- trigonal MnMo5Ru2C4N4 (P-3m1), dopants on mutually distant sites: r2SCAN shortest Mn···Mn pair distance d_min 5.513 angstrom